DFT results

- beta-NaFeO2-type magnesium silicon nitride: optB88-vdW (remark: doubtful: it includes the strain energy of another functional's geometry) formation energy from the elements -1.4 eV per atom
- CaHfSb (P4/nmm, #129): optB88-vdW formation energy from the elements -0.7 eV per atom
- AgZn2GaTe4 (I-42m, #121): DFT-LDA formation energy from the elements -0.2 eV per atom
- MoPt2Al (P4/mmm, #123): AM05 formation energy from the elements -0.6 eV per atom
- α-BaZrP2O8 (C2/m, #12): DFT (PBEsol) formation energy from the elements -2.9 eV per atom
- ZrSn2Se6 (R-3, #148): vdW-DF-cx (remark: doubtful: it includes the strain energy of another functional's geometry) formation energy from the elements -0.7 eV per atom
- ZrW2Si2 (P4/mbm, #127): DFT (r2SCAN) formation energy from the elements -0.2 eV per atom
- BaZnIn2Ge (Imm2, #44): PET-OMat-S (machine-learned potential) formation energy from the elements -0.3 eV per atom
- MgYPdCu (F-43m, #216): hybrid DFT (HSE06) (remark: doubtful: it includes the strain energy of another functional's geometry) formation energy from the elements -0.6 eV per atom
- L10 PtPd: hybrid DFT (HSE06) (remark: doubtful: it includes the strain energy of another functional's geometry) formation energy from the elements 0.0 eV per atom
- ordered Hf0.5Zr0.5B2 (Pmmm, #47): DFT (r2SCAN) formation energy from the elements -1.1 eV per atom
- lithium hydrogen selenide (R3m, #160): DFT (PBEsol) formation energy from the elements -0.6 eV per atom
- CaYIr2 (P4/mmm, #123): DFT (r2SCAN) formation energy from the elements -0.5 eV per atom
- full-Heusler CrCo2In: DFT (r2SCAN) formation energy from the elements 0.2 eV per atom
- Cs2SiCl4Br2 (I4/mmm): DFT-LDA formation energy from the elements -1.8 eV per atom
- ScMg3 (P6_3/mmc, #194): DFT-LDA formation energy from the elements 0.0 eV per atom
- Zr2NbMoC3 (R3m, #160): DFT (r2SCAN) formation energy from the elements -0.6 eV per atom
- Ta4MoPd (P4/mmm, #123): hybrid DFT (HSE06) (remark: doubtful: it includes the strain energy of another functional's geometry) formation energy from the elements -0.2 eV per atom
- ordered Hf0.25Zr0.75O2 (I-42m, #121): DFT (r2SCAN) formation energy from the elements -3.8 eV per atom
- Al2Se2Te (I4_1md, #109): DFT (r2SCAN) formation energy from the elements -0.9 eV per atom
- GaAl2N3 (P31m, #157): DFT-LDA (remark: doubtful: it includes the strain energy of another functional's geometry) formation energy from the elements -1.6 eV per atom
- Ta2WCN2 (Pm, #6): AM05 formation energy from the elements -0.7 eV per atom
- ordered Mg0.75Cd0.25O (Pmmm, #47): DFT (PBEsol) formation energy from the elements -2.3 eV per atom
- HfTi2SiO8 (Cmm2, #35): DFT (r2SCAN) formation energy from the elements -3.2 eV per atom
- PdCuZnAl (F-43m, #216): DFT (PBEsol) formation energy from the elements -0.5 eV per atom
- antimony selenide (P2_1/m, #11): PBEsol+D3(BJ) (remark: doubtful: it includes the strain energy of another functional's geometry) formation energy from the elements -0.2 eV per atom; vs lab value: Sb2Se3 (Pnma): formation enthalpy -128.7 kJ/mol (298.15 K, weighted average of two determinations, calorimetry)
- LiTaTe2 (P6_3/mmc, #194): optB88-vdW formation energy from the elements -0.6 eV per atom
- BaV2P2 (I4/mmm): PET-OMat-S (machine-learned potential) formation energy from the elements -0.8 eV per atom
- SrZn5 (P6/mmm): optB86b-vdW formation energy from the elements -0.2 eV per atom
- ordered Mg0.4Cd0.4Hg0.2Se (Imm2, #44): DFT-LDA (remark: doubtful: it includes the strain energy of another functional's geometry) formation energy from the elements -0.7 eV per atom
- ordered Cs0.5Rb0.5ZnP (P-3m1, #164): vdW-DF3-opt2 formation energy from the elements -0.5 eV per atom
- Mg3TaIr4 (P4/mmm, #123): DFT (r2SCAN) formation energy from the elements -0.6 eV per atom